## AlCa3Na3P4 (P63mc), neutral native P interstitial (P_i), 44-atom supercell
LDA results
remark: doubtful: the moment doesn't fit the electron count, so bands are partly filled on this k-mesh
net spin magnetization integrated over the cell: 0.794 Bohr magnetons
highest spin moment of any atom: 0.395 Bohr magnetons

## Al6PAs5 (C2), neutral As monovacancy (V_As) (site 3 of 3), 48-atom supercell
optPBE-vdW results
net spin magnetization integrated over the cell: 0.984 Bohr magnetons
highest spin moment of any atom: 0.047 Bohr magnetons

## Ti2HfBa3O9 (Amm2), substitutional N on the O site (N_O) (next to 2 Ti), 11.1% N substitution
TPSS results
net spin magnetization integrated over the cell: 1 Bohr magnetons
highest spin moment of any atom: 0.643 Bohr magnetons

## Ga3NAs2 (Pmm2), neutral N monovacancy (V_N), 24-atom supercell
HSE06 results
remark: doubtful
net spin magnetization integrated over the cell: 0.000 Bohr magnetons
highest spin moment of any atom: 0.000 Bohr magnetons

## NiCa2Te4O10Cl2 (P-1), neutral Cl monovacancy (V_Cl), 38-atom supercell
r2SCAN results
net spin magnetization integrated over the cell: 3 Bohr magnetons
highest spin moment of any atom: 1.640 Bohr magnetons

## Al2Cu5V (Pmmm), neutral Cu-on-vanadium antisite (Cu_V), 32-atom supercell
HSE12 results
remark: doubtful
net spin magnetization integrated over the cell: 2.239 Bohr magnetons

## Ga6InP5As2 (R3m), neutral Ga monovacancy (V_Ga) (site 3 of 6), 42-atom supercell
MS1 results
remark: doubtful: the moment doesn't fit the electron count, so bands are partly filled on this k-mesh
net spin magnetization integrated over the cell: 0.625 Bohr magnetons
highest spin moment of any atom: 0.065 Bohr magnetons

## Ni2Mo3O8 (P63mc), In substituting for Ni (6-fold site), 1 in 4
PBEsol results
net spin magnetization integrated over the cell: 5 Bohr magnetons
highest spin moment of any atom: 1.450 Bohr magnetons